DFT results

Calculations on an added Al atom (bonded to 5 O at 1.81 to 2.00 Å; 1.3 Å into the amorphous In3GaZn2O8 from the interface) at Al on In's site with added H (charge +1; 0.6 Å into the amorphous In3GaZn2O8 from the interface) in a stack of amorphous In₃GaZn₂O₈ capped with amorphous HfO₂ with PBEsol ΔSCF on HSE06 geometries (remark: atoms' shifts narrowly missed their lab check; one small model of the interface) yield an Al 2p photoelectron binding energy E_b (from the a-In₃GaZn₂O₈ valence-band top, scale anchored to one experimental line) of 72.64 eV.

With r2SCAN ΔSCF on HSE06 geometries, we obtain for an added Al atom (bonded to 3 C at 1.91 to 1.92 Å; 3.5 Å into the 4H-SiC from the interface at the Si face (0001) of 4H-SiC) at Al on Si's site with added H (charge 0; 1.5 Å into the 4H-SiC from the interface at the Si face (0001) of 4H-SiC) in a stack of 4H-SiC substrate with its polar faces covered by nitrided SiO₂ (remark: atoms' shifts narrowly missed their lab check; one small model of the interface) an Al 2p core-electron binding energy (CEBE) from the 4H-SiC VBM, with one-line calibration to experiment of 72.37 eV.

Calculations on an Al atom (bonded to 1 O at 1.84 Å and 8 Ti at 2.67 to 3.21 Å; bonded to the added O; 4.1 Å into the electrode from the electrode's outer plane) at interstitial O (4.0 Å into the electrode from the electrode's outer plane) in a stack of amorphous HfO₂ capacitor with Ti₃AlC(001) electrodes with r2SCAN ΔSCF (remark: atoms' shifts narrowly missed their lab check; one small model of the interface; the stack's own moments are left out) yield an Al 2p BE (vs. E_F, calibrated to one measured line) of 72.64 eV.

Calculations on an Al atom (bonded to 4 O at 1.83 to 1.92 Å and 1 W at 3.22 Å; 2.0 Å from the defect's centre; 2.8 Å into the amorphous Al2O3 from the electrode's outer plane) at an O vacancy (1.4 Å outside the electrode's outer plane) in a stack of W(110)/a-Al₂O₃/W(110) (+6.2 O/nm²) with LAK ΔSCF on r2SCAN geometries (remark: atoms' shifts narrowly missed their lab check; one small model of the interface; the stack has a lower, rebuilt form; the oxide's binding energies are probably too high) yield an Al 2p BE (vs. E_F, calibrated to one measured line) of 74.54 eV.